DFT results

At the SCAN level, AgNi2RhMg4 in R-3m, rhombohedral shows a N(E) within ~0.2 eV of E_F of 0.503 states/eV per atom. According to r²SCAN+SOC, GaTi3C in Pm-3m, cubic (-3% biaxial strain in the (001) plane) has a N(E) within ~0.2 eV of E_F of 0.605 states/eV per atom, an energy difference ΔE with respect to the unstrained lattice of 34.06 meV per atom and an average of the two in-plane principal stresses (tension taken as positive) of -13.60 GPa. According to LDA, IrO2 in P4_2/mnm, tetragonal (+2.25% shear strain between [110] and [001]) has a N(E) within ~0.2 eV of E_F of 0.451 states/eV per atom, an energy difference ΔE with respect to the unstrained lattice of 1.879 meV per atom and a τ of 2.600 GPa. According to HSE03, Fe2YLaCSi2 in Cm, monoclinic (-1.2% uniaxial strain along [010]) has a N(E) within ~0.2 eV of E_F of 0.295 states/eV per atom, an energy difference ΔE with respect to the unstrained lattice of 1.603 meV per atom and a tension-positive uniaxial stress of -2.608 GPa. At the HSE level, AlCuAgTi in F-43m, cubic shows a N(E) within ~0.2 eV of E_F of 0.360 states/eV per atom and a mean carrier speed at the Fermi energy of 6.242 10⁵ m/s. According to OFR2, GaIn2P2As in I4mm, tetragonal has a N(E) within ~0.2 eV of E_F of 0.522 states/eV per atom. According to r²SCAN, Al3Ag4 in I4mm, tetragonal (-1.2% biaxial strain in the (001) plane) (remark: doubtful) has a N(E) within ~0.2 eV of E_F of 0.362 states/eV per atom. At the GGA-PBEsol level, SnAg2Cu3 in Amm2, orthorhombic (+2.4% uniaxial strain along [100]) shows a N(E) within ~0.2 eV of E_F of 0.292 states/eV per atom, an energy difference ΔE with respect to the unstrained lattice of 1.796 meV per atom and a tension-positive uniaxial stress of 1.362 GPa. According to r²SCAN, Cu5PtCo in R3m, rhombohedral (+2.4% biaxial strain in the (0001) plane) has a N(E) within ~0.2 eV of E_F of 0.436 states/eV per atom, a spin polarisation near the Fermi level of -27.28 %, a maximum local spin moment of 1.998 μ_B and an average of the two in-plane principal stresses (tension taken as positive) of 7.646 GPa. At the AM05 level, CuV3Sc2 in R-3m, rhombohedral shows a N(E) within ~0.2 eV of E_F of 1.183 states/eV per atom. According to WC, Cr3Sn in Pm-3n (on the lattice of Cr3Al) has a N(E) within ~0.2 eV of E_F of 0.801 states/eV per atom and a maximum local spin moment of 0.000 μ_B. According to GGA-PBEsol, RuZr6TeSe in P-6, hexagonal has a N(E) within ~0.2 eV of E_F of 0.804 states/eV per atom.